We ran DFT-r2SCAN on MoRe (Cmmm) (remark: doubtful: it includes the strain energy of another functional's geometry) and found that its total energy with respect to the Cmm2 structure is -24.54 meV atom⁻¹. When B2 WMo (Pm-3m) is calculated with CHGNet 0.3.0 (machine-learned potential), the total energy with respect to the Cmm2 structure is -11.67 meV atom⁻¹. When WMn (Pm-3m) is calculated with SCAN (remark: not the ground state; doubtful: it includes the strain energy of another functional's geometry), the total energy with respect to the Cmm2 structure is 18.96 meV atom⁻¹.